r2SCAN+rVV10 predicts that (NH4)2Mg3(HPO4)4·8H2O [P-1] has a Pugh's ratio B/G of 2.17, a speed of longitudinal sound waves of 6.30 km/s, a transverse sound velocity of 3.37 km/s, a Debye-averaged speed of sound of 3.76 km/s, a Debye temperature θD of 554 K and a κph,min of 1.8 W/m·K.

r2SCAN meta-GGA gives Ti6Ga2N [I4/mmm] (remark: With all its spins parallel, the crystal lies 6.5 meV per spin above this order in r2SCAN, which is far more than in the model. So its spins don't follow the model, and none of these values can be relied on) a TCW of 323 K.

r2SCAN meta-GGA predicts that Na2Cu2F5 [C2/m] has a ΔHf of -2.2 eV per atom.

r2SCAN meta-GGA gives Cs3Ag2ScF9 [P-3m1] a plasma frequency of 0.51 eV, a r.m.s. Fermi speed of 0.92 ×10⁵ m/s, a ρ0 × λ of 211 ×10⁻¹⁶ Ω m², a lowest free-carrier plasma energy of 0.28 eV, a maximum plasma frequency of 0.59 eV and a ρλ product along the best axis of 170 ×10⁻¹⁶ Ω m².